Formula	Space group	Case	Functional	Remark	Result
amorphous SiO2 with 4.1 F per nm²	-	N atom (bonded to 2 H and C, and to Si of the surface) of intact adsorbed BuNH2, coverage 0.69 per nm²	r²SCAN+rVV10	one small patch, and a learned potential made the glass; the surface is metastable, as it has a lower form	bond length N-H 1.02 Å; bond length N-C 1.50 Å; bond length N-Si (to the surface) 1.91 Å; height above the adsorbate-free surface's top heavy atom -2.1 Å
ferroelectric orthorhombic hafnium(IV) oxide	-	(Al_Hf + H_i) complex, charge +1, spin 1/2, about C1 symmetry, nucleus: Hf with 7 O at 2.04 to 2.23 Å, 2.04 Å from the atom with the most spin	HSE	a lower, rearranged state exists; the electron may be partly the host's own; the isotropic part lacks core polarization	principal ¹⁷⁷Hf hyperfine value (smallest in size) -24.7 MHz; principal ¹⁷⁷Hf hyperfine value (middle in size) -26.2 MHz; principal ¹⁷⁷Hf hyperfine value (largest in size) -27.0 MHz
zirconium(III) nitride	Fm-3m	Ga_Zr center, Δμi ≤ 0 and vacancy E_f ≥ 0 as the only bounds on the rich limits, no limits from other compounds	PBEsol on r²SCAN geometries	not checked against measurements	solution energy (Zr-rich, Ga from bulk Ga) 4.13 eV; solution energy (N-rich, Ga from bulk Ga) 1.16 eV
elementary step Si3H8* → SiH3SiHSiH3* + H* on the Co/Si-terminated CoSi(100) surface precovered by 3.2 Me-amd nm⁻²	-	1.56 nm² cell, Me-amd: N,N'-dimethylacetamidinate	harmonic transition-state theory on r²SCAN+rVV10//rev-vdW-DF2	the same calculation in rev-vdW-DF2 missed its lab check on clean surfaces' barriers; the layer has a lower arrangement that the search missed; the barrier may be far too high, as the path may not begin at the reactant's lowest pose; the slab's lower magnetic state isn't used	log10 of the reaction probability per collision from the gas (300 °C, if the layer doesn't block it) -4.5
Ca-substituted m-phase Hf0.75Zr0.25O2 (P21/c) with a Ca cation fraction of 3.12% and a compensating O-vacancy fraction of 1.56%	-	zero stress, one Hf23Zr8CaO63 special quasirandom structure (SQS)	r²SCAN+rVV10	-	monoclinic angle 99.3 degrees; volume per cation site 34.63 Å³
C11b MoSi2 with Si substituted on Mo sites at the (114)[1-10] symmetric tilt grain boundary	-	substituting on the most open Mo site, one antisite atom per 0.81 nm²	r²SCAN	not checked against measurements	segregation energy from a substitutional site in bulk MoSi2 (negative if bound) -2.36 eV
diamond-cubic Ge	Fd-3m	Bi on Ge's site next to Si on Ge's site, at the measured lattice, charge +1, atom: Si with 3 Ge at 2.39 Å and 1 Bi at 2.64 Å, part of the defect	r²SCAN	-	Bader charge of Si (ground state) 0.28 e
the gas-phase abstraction SiH3N(CH3)2 + CF3 → SiH2N(CH3)2 + CHF3	-	-	ωB97X-D3(BJ)	-	Si-H distance (reacting bond in the first reactant) 1.49 Å; Si-H Mayer bond order (reacting bond in the first reactant) 0.95; Hirshfeld charge on the Si in the first reactant 0.34 e
cubic yttrium sesquioxide	Ia-3	vanadium substitutional on yttrium, at the Y site with 6 O neighbors (average distance 2.28 Å), spin moment 0 μB in the +2 charge state and 1 μB in the +1 charge state	DD-r²SCAN	such values missed their lab check	vertical emission energy if radiative (electron capture at charge +2) 2.96 eV; vertical photoionization energy (electron release from charge +1) 5.83 eV
a single Y adatom on W(100)	-	-	r²SCAN+rVV10	the program warned about an electronic state; the slab's magnetism may be an artefact	distance to the nearest W atom (at its lowest site) 2.97 Å; height above the clean surface's outermost atom (at its lowest site) 1.90 Å; Bader charge (at its lowest site) 1.18 e; magnitude of its Hirshfeld spin moment (at its lowest site) 0.11 μB
bare zinc-blende ZnS(110)	-	O atom (bonded to C, and to Zn of the surface; accepting an H bond from O) of intact adsorbed acetylacetone (enol), areal coverage of 0.82 per square nanometer	r²SCAN ΔSCF on r²SCAN+rVV10 geometries	not checked against measurements; less sure, as electrons probably drifted into a level that the hole pulls down	core-level O 1s binding-energy shift (relative to O bonded to C in gaseous Hacac) 0.51 eV; final-state (screening) part of the O 1s shift (relative to O bonded to C in gaseous Hacac) -1.52 eV
adsorbed HCl on the Al-terminated γ-phase TiAl(110) slab with a preadsorbed Cl coverage of 11.0 nm⁻²	-	slab cell with a surface area of 1.37 nm²	rev-vdW-DF2	the surface itself rearranges; the layer rearranges into a lower form than its reference; may include a further rebuilding of the surface; the layer is metastable	net Bader charge on the adsorbate -0.01 e; work function change on adsorption 0.24 eV; highest harmonic wavenumber of the adsorbate 2750 cm-1